Computed values

r2SCAN's bands fitted to HSE06's (with spin-orbit coupling) run on CdK2Sn (space group Cmcm), temperature: 600, bands: hse06, carriers: electrons, doping: 19 finished: energy gap Eg of the band structure used, at the HSE06+SOC level = 0.30 eV
r2SCAN's bands fitted to HSE06's (with spin-orbit coupling) run on SnGeTe2 (space group R3m), temperature: 300, bands: hse06, carriers: holes, doping: 19 finished: energy gap Eg of the band structure used, at the HSE06+SOC level = 0.34 eV
r2SCAN's bands fitted to HSE06's (with spin-orbit coupling) run on CdI2Sb2 (space group R-3m), temperature: 900, bands: hse06, carriers: electrons, doping: 19 finished: energy gap Eg of the band structure used, at the HSE06+SOC level = 1.07 eV
r2SCAN's bands fitted to HSE06's (with spin-orbit coupling) run on As2Sr2Zn (space group Ibam), temperature: 600, bands: hse06, carriers: holes, doping: 19 finished: energy gap Eg of the band structure used, at the HSE06+SOC level = 1.04 eV
r2SCAN's bands fitted to HSE06's (with spin-orbit coupling) run on AlGaIn2SiTe4 (space group P1) finished: energy gap Eg of the band structure used, at the HSE06+SOC level = 1.71 eV
r2SCAN's bands fitted to HSE06's (with spin-orbit coupling) run on Ag2CdSiTe4 (space group I-4), temperature: 600, bands: hse06, carriers: holes, doping: 19 finished: energy gap Eg of the band structure used, at the HSE06+SOC level = 1.22 eV
r2SCAN's bands fitted to HSE06's (with spin-orbit coupling) run on BaBiCdNa (space group F-43m), temperature: 300, bands: hse06, carriers: holes, doping: 19 finished: energy gap Eg of the band structure used, at the HSE06+SOC level = 0.34 eV
r2SCAN's bands fitted to HSE06's (with spin-orbit coupling) run on HgSb3Zn2 (space group P21/c), temperature: 600, bands: hse06, carriers: holes, doping: 19 finished: energy gap Eg of the band structure used, at the HSE06+SOC level = 0.57 eV
r2SCAN's bands fitted to HSE06's (with spin-orbit coupling) run on In2GeS (space group Pna21), temperature: 900, bands: hse06, carriers: holes, doping: 19 finished: energy gap Eg of the band structure used, at the HSE06+SOC level = 0.71 eV
r2SCAN's bands fitted to HSE06's (with spin-orbit coupling) run on MgZn3Sb4 (space group P21), temperature: 600, bands: hse06, carriers: holes, doping: 19 finished: energy gap Eg of the band structure used, at the HSE06+SOC level = 0.68 eV
r2SCAN's bands fitted to HSE06's (with spin-orbit coupling) run on Bi2TeS2 (space group R3m) finished: energy gap Eg of the band structure used, at the HSE06+SOC level = 0.31 eV
r2SCAN's bands fitted to HSE06's (with spin-orbit coupling) run on Ga2Te5 (space group Pnnm) finished: energy gap Eg of the band structure used, at the HSE06+SOC level = 1.35 eV
r2SCAN's bands fitted to HSE06's (with spin-orbit coupling) run on Co3Ge3RhSn3Te6 (space group R-3) finished: energy gap Eg of the band structure used, at the HSE06+SOC level = 0.93 eV
r2SCAN's bands fitted to HSE06's (with spin-orbit coupling) run on GeHg2Te4 (space group I-4), temperature: 600, bands: hse06, carriers: holes, doping: 19 finished: energy gap Eg of the band structure used, at the HSE06+SOC level = 0.54 eV
r2SCAN's bands fitted to HSE06's (with spin-orbit coupling) run on HgTe5 (space group P3221), temperature: 300, bands: hse06, carriers: electrons, doping: 19 finished: energy gap Eg of the band structure used, at the HSE06+SOC level = 1.15 eV
r2SCAN's bands fitted to HSE06's (with spin-orbit coupling) run on Au3Ge5P6 (space group I-43m), temperature: 900, bands: hse06, carriers: electrons, doping: 19 finished: energy gap Eg of the band structure used, at the HSE06+SOC level = 0.80 eV